Computed values

A C dopant on an O site complexed with a Nb dopant on a Hf site in monoclinic HfO2 (charge 0, spin 1/2, on the O site with 4 Hf at a mean 2.20 Å, about C1 symmetry, nucleus: O with 3 Hf at 2.04 to 2.15 Å, 2.9 Å from the atom with the most spin) was studied in PBEsol on HSE06 geometries (remark: this charge is never the stable one), where its isotropic ¹⁷O hyperfine coupling a equals -6.35 MHz, its axial ¹⁷O hyperfine coupling b (A∥ = a + 2b) equals -4.36 MHz, its quadrupole coupling eQVzz/h of ¹⁷O equals -0.54 MHz and its net spin on the atom (in its Voronoi cell) equals 0.031 electrons.